## BiCo4O8 (space group C2/m, No. 12)
r²SCAN+U results
elastic modulus c11: 309 GPa
elastic modulus c12: 75.6 GPa
elastic modulus c13: 65.6 GPa
elastic modulus c22: 304 GPa
elastic modulus c23: 58.9 GPa
elastic modulus c33: 192 GPa